Simulation summary

Formula, Space group, Case, Functional, Result
barium aluminum silicide BaAl3Si, I4mm, -, r2SCAN, (ρλ)_c 42.93 10⁻¹⁶ Ω m²
Ca-Mg-Al compound Ca2MgAl3, R-3m, -, r2SCAN, (ρλ)_c 15.37 10⁻¹⁶ Ω m²
Ca-Rh-Al compound Ca2RhAl3, R-3m, -, r2SCAN, (ρλ)_c 15.98 10⁻¹⁶ Ω m²
aluminum diboride, P6/mmm, -, r2SCAN+D3(BJ), (ρλ)_c 6.782 10⁻¹⁶ Ω m²
Ba-La-Cu compound BaLaCu4, P6/mmm, same cell size and shape as BaLaZn4, PBEsol, (ρλ)_c 45.44 10⁻¹⁶ Ω m²
SrPt3P, I4mm, -, r2SCAN, (ρλ)_c 10.31 10⁻¹⁶ Ω m²
Au-Cu-Ga compound AuCuGa, P3m1, -, PBEsol, (ρλ)_c 10.77 10⁻¹⁶ Ω m²
BaAu2B2, I4/mmm, on the lattice of BaRh2B2, r2SCAN, (ρλ)_c 27.55 10⁻¹⁶ Ω m²
Y-Ru-Pt compound Y3Ru2Pt, P4/mmm, -, PBEsol, (ρλ)_c 13.12 10⁻¹⁶ Ω m²; Hill-averaged Poisson ratio 0.321; longitudinal sound speed in the polycrystalline material 4.542 km s⁻¹; transverse elastic wave velocity in the polycrystal 2.334 km s⁻¹; θD from the mean sound velocity 289.7 K
barium strontium aluminum oxide BaSr2AlO, P4/mmm, -, r2SCAN, (ρλ)_c 29.94 10⁻¹⁶ Ω m²
indium, R-3m, -, PBEsol, (ρλ)_c 6.769 10⁻¹⁶ Ω m²; structural energy difference relative to the I4/mmm form 10.28 meV atom⁻¹
AsBaCu2P, I4mm, -, PBEsol, (ρλ)_c 18.80 10⁻¹⁶ Ω m²
hafnium silver germanide HfAgGe, P-6m2, -, PBEsol, (ρλ)_c 12.44 10⁻¹⁶ Ω m²
SrRuGe3, I4mm, -, PBEsol, (ρλ)_c 18.03 10⁻¹⁶ Ω m²
AlB2-type niobium diboride, -, -, PBEsol, (ρλ)_c 5.858 10⁻¹⁶ Ω m²
strontium magnesium palladium silicide SrMgPdSi2, I-4m2, -, r2SCAN, (ρλ)_c 17.63 10⁻¹⁶ Ω m²